Calculated properties

CpH adsorbed on Ru(0001), with a full layer of H in fcc hollows, undissociated, 0.99 molecules/nm² by r2SCAN+rVV10 -> shortest nonbonded H···Ru distance between adsorbate H and surface Ru 3.03 angstrom